DFT-PBEsol run on barium tantalum sulfide BaTaS3 (space group P63/mmc, #194), (21-30)-oriented surface finished: surface energy = 0.3 J/m2